Calculated properties

HfVCr (space group Imma) was studied in DFT (r2SCAN), where its formation enthalpy equals 0.03 eV atom⁻¹. Within r²SCAN+U, Ca<sub>2</sub>NiO<sub>4</sub> (space group I4/mmm) is found to have a modulus of rigidity of 75.1 GPa, a tensile modulus of 190 GPa, a Poisson's ratio (μ) of 0.27, a density of 4.20 g/cc, a B of 135 GPa and a universal elastic anisotropy index of 0.13. Within r²SCAN+U, Fr<sub>2</sub>CeAgI<sub>6</sub> (space group Fm-3m) is found to have a magnetic moment per atom of 0.10 μB per atom. Within r²SCAN+U+rVV10, Mn<sub>2</sub>PdO<sub>6</sub> (space group P-31m) is found to have a minimum manganese–oxygen bond distance d<sub>min</sub> of 1.91 Å and a minimum palladium–oxygen bond distance d<sub>min</sub> of 2.00 Å.